We ran transition-state theory on r²SCAN+rVV10 on an isolated Co adatom on Cu(100) under 3% biaxial compressive strain (remark: not checked against measurements; the prefactor is assumed, and may be tenfold off) and found that its rate per path of the adatom exchange mechanism with a surface-layer atom at 25 °C is 6.5e-08 s⁻¹, its rate per path of the adatom exchange mechanism with a surface-layer atom at 100 °C is 0.00060 s⁻¹, its rate per path of the adatom exchange mechanism with a surface-layer atom at 250 °C is 20 s⁻¹ and its rate per path of the adatom exchange mechanism with a surface-layer atom at 400 °C is 6400 s⁻¹.

We ran transition-state theory on r²SCAN+rVV10 with RPBE's prefactor on a single Co atom adsorbed on Ni(100) (remark: this method missed its lab check on barriers; the prefactor is assumed, and may be tenfold off) and found that its rate per path of the adatom exchange mechanism with a surface-layer atom at 25 °C is 1.6e-08 s⁻¹, its rate per path of the adatom exchange mechanism with a surface-layer atom at 100 °C is 0.00020 s⁻¹, its rate per path of the adatom exchange mechanism with a surface-layer atom at 250 °C is 9.9 s⁻¹ and its rate per path of the adatom exchange mechanism with a surface-layer atom at 400 °C is 4000 s⁻¹.

We ran transition-state theory on PBEsol with r²SCAN+rVV10's prefactor on an isolated Ag adatom on Al(111) under 1.5% biaxial tensile strain (remark: not checked against measurements; the prefactor is assumed, and may be tenfold off) and found that its rate per path of the adatom exchange mechanism with a surface-layer atom at 25 °C is 330 s⁻¹, its rate per path of the adatom exchange mechanism with a surface-layer atom at 100 °C is 29000 s⁻¹, its rate per path of the adatom exchange mechanism with a surface-layer atom at 250 °C is 4.6e+06 s⁻¹ and its rate per path of the adatom exchange mechanism with a surface-layer atom at 400 °C is 7.8e+07 s⁻¹.

We ran transition-state theory on PBEsol with r²SCAN+rVV10's prefactor on an isolated Ti adatom on Au(111) under 3% biaxial compressive strain (remark: not checked against measurements; the adatom is metastable, as it's lower once it enters or rearranges the surface; the prefactor is assumed, and may be tenfold off) and found that its rate per path of the adatom exchange mechanism with a surface-layer atom at 25 °C is 15000 s⁻¹, its rate per path of the adatom exchange mechanism with a surface-layer atom at 100 °C is 690000 s⁻¹, its rate per path of the adatom exchange mechanism with a surface-layer atom at 250 °C is 5.3e+07 s⁻¹ and its rate per path of the adatom exchange mechanism with a surface-layer atom at 400 °C is 6e+08 s⁻¹.

We ran transition-state theory on RPBE with PBEsol's prefactor on a single Co adatom on one layer of pseudomorphic Co on Ru(0001) (remark: not checked against measurements; it's partly embedded in the top layer; the program warned about an electronic state; the added element's arrangement is assumed; the prefactor is assumed, and may be tenfold off) and found that its rate per path of the adatom exchange mechanism with a surface-layer atom at 25 °C is 170 s⁻¹, its rate per path of the adatom exchange mechanism with a surface-layer atom at 100 °C is 21000 s⁻¹, its rate per path of the adatom exchange mechanism with a surface-layer atom at 250 °C is 5.2e+06 s⁻¹ and its rate per path of the adatom exchange mechanism with a surface-layer atom at 400 °C is 1.1e+08 s⁻¹.

When a single adatom of Co on Ta(110) with one quarter of its top-layer sites taken by Ag is calculated with transition-state theory on r²SCAN+rVV10 (remark: not checked against measurements; functionals disagree on its spin; the added element's arrangement is assumed; the prefactor is assumed, and may be tenfold off), the rate per path of the adatom exchange mechanism with a surface-layer atom at 25 °C is 76 s⁻¹, the rate per path of the adatom exchange mechanism with a surface-layer atom at 100 °C is 10000 s⁻¹, the rate per path of the adatom exchange mechanism with a surface-layer atom at 250 °C is 2.7e+06 s⁻¹ and the rate per path of the adatom exchange mechanism with a surface-layer atom at 400 °C is 5.9e+07 s⁻¹.

We ran transition-state theory on PBEsol with r²SCAN+rVV10's prefactor on a single Fe atom adsorbed on Ag(100) (remark: the same calculation in r2SCAN+rVV10 missed its lab check on barriers; the prefactor is assumed, and may be tenfold off) and found that its rate per path of the adatom exchange mechanism with a surface-layer atom at 25 °C is 16000 s⁻¹, its rate per path of the adatom exchange mechanism with a surface-layer atom at 100 °C is 770000 s⁻¹, its rate per path of the adatom exchange mechanism with a surface-layer atom at 250 °C is 6.6e+07 s⁻¹ and its rate per path of the adatom exchange mechanism with a surface-layer atom at 400 °C is 7.7e+08 s⁻¹.

We ran transition-state theory on PBEsol on a single Fe atom adsorbed on W(211) (remark: the same calculation in r2SCAN+rVV10 missed its lab check on barriers; the prefactor is assumed, and may be tenfold off) and found that its rate per path of the adatom exchange mechanism with a surface-layer atom at 25 °C is 5.7e-20 s⁻¹, its rate per path of the adatom exchange mechanism with a surface-layer atom at 100 °C is 1.4e-13 s⁻¹, its rate per path of the adatom exchange mechanism with a surface-layer atom at 250 °C is 2.5e-06 s⁻¹ and its rate per path of the adatom exchange mechanism with a surface-layer atom at 400 °C is 0.027 s⁻¹.

When an adsorbed Cu monomer on a pseudomorphic Pd double layer on Mo(110) is calculated with transition-state theory on RPBE with r²SCAN+rVV10's prefactor (remark: not checked against measurements; the adatom is partly embedded, or the surface buckles under it; probably depends on the cell's size; the added element's arrangement is assumed; the prefactor is assumed, and may be tenfold off), the rate per path of the adatom exchange mechanism with a surface-layer atom at 25 °C is 9.3e-05 s⁻¹, the rate per path of the adatom exchange mechanism with a surface-layer atom at 100 °C is 0.20 s⁻¹, the rate per path of the adatom exchange mechanism with a surface-layer atom at 250 °C is 1300 s⁻¹ and the rate per path of the adatom exchange mechanism with a surface-layer atom at 400 °C is 160000 s⁻¹.